First-principles data

Cu2ZnSnTe3Se(110) surface in Cm, No. 8, Te termination above Zn | r²SCAN+rVV10 | work function 5.47 eV
C13H11CdCl2NO5(10-1) surface in P2_1, No. 4, H termination above H (out of HCl), CN, H (out of C2H), C2H2 (out of C2H3), 3 C, H, H (out of C2H3), 2 C (out of C2H), Cl (out of HCl) and Cl | r²SCAN+rVV10 | empty surface states below conduction bottom 1.03 eV | tensile surface stress averaged over directions 0.0 N/m
wurtz-stannite Li2CdSnS4, Li on the Sn site (LiSn), growth conditions most conducive to defect formation | r²SCAN with HSE06 band edges | formation energy with Fermi level at valence band top (charge +3) -1.08 eV | formation energy with Fermi level at valence band top (charge +2) 0.09 eV | formation energy with Fermi level at valence band top (charge +1) 0.91 eV | formation energy with Fermi level at valence band top (charge 0) 2.78 eV | formation energy with Fermi level at valence band top (charge -1) 4.04 eV | formation energy with Fermi level at valence band top (charge -2) 6.51 eV
orthorhombic cesium lead bromide(100) surface, Br termination above Cs, from the bulk band edges | r²SCAN+rVV10 | ionization potential 6.34 eV [expt.: CsPbBr3 (Pnma): ionisation energy 5.91 eV (film, UPS)]
tetragonal pentamolybdenum trisilicide, dilute Hf solute | r²SCAN (remark: it replaces Mo; with a chemical potential of -0.31 eV for the replaced atom) | heat of solution from its element -1.03 eV
Ca3Ag2In4(010) surface in C2/m, No. 12, Ca3Ag2In4 termination above Ca3Ag2In4 | r²SCAN | surface energy 0.88 J/m²
Y6Se5(001) surface in C2/m, No. 12, 2 Se termination above 3 Y | r²SCAN+rVV10 | work function 4.67 eV
BaIn2P2(10-10) surface in P6_3/mmc, No. 194, In (out of InP) termination above P (out of InP) and Ba, from the bulk band edges | HSE06 | ionization potential 2.67 eV
NiAuIn2 in P-3m1, (10-11) surface, ending in half a plane of Ni over In | r²SCAN | work function 4.12 eV
Hf4BN3(110) surface in Pm-3m, No. 221, a half layer of Hf2N2 termination above Hf2BN | r²SCAN | tensile surface stress averaged over directions 1.7 N/m
hexagonal ditantalum nitride(10-10) surface in P-31m, No. 162, a half layer of Ta2N termination above Ta2N | r²SCAN | work function 3.42 eV
2H-aluminum nitride, Ti-for-Al substitution complexed with a Be-for-Al substitution (TiAl–BeAl) | PBE0 | binding energy (positive if they attract) (Be_Al(0) + Ti_Al(+1) → Be_Al–Ti_Al(+1)) 0.09 eV | binding energy (positive if they attract) (Be_Al(-1) + Ti_Al(+1) → Be_Al–Ti_Al(0)) 0.69 eV | binding energy (positive if they attract) (Be_Al(-1) + Ti_Al(0) → Be_Al–Ti_Al(-1)) 0.18 eV | binding energy (positive if they attract) (Be_Al(-1) + Ti_Al(-1) → Be_Al–Ti_Al(-2)) -0.43 eV
cubic silver phosphate(100) surface, a half layer of Ag termination above 2 O, from the bulk band edges | HSE06 | ionization potential 6.69 eV
BeGeP2 in I-42d, O on P's site | r²SCAN with HSE06 band edges | unpaired electrons (charge +1) 0.00 | unpaired electrons (charge 0) 1 | unpaired electrons (charge -1) 0.00
Bi6Cr2O15(110) surface in Ccc2, No. 37, O termination above Cr, O, O, O, Bi, O and Bi, from the bulk band edges | HSE06 | ionization potential 8.62 eV
Ga2TeS2 in Cc, No. 9, Mg-for-Ga substitution (MgGa), 4a site (0.15, 0.41, 0.48), most favorable growth conditions for the defect | r²SCAN+rVV10 with HSE06 band edges (remark: further charges may be stable) | formation energy with Fermi level at valence band top (charge +1) 1.87 eV | formation energy with Fermi level at valence band top (charge 0) 1.49 eV | formation energy with Fermi level at valence band top (charge -1) 2.01 eV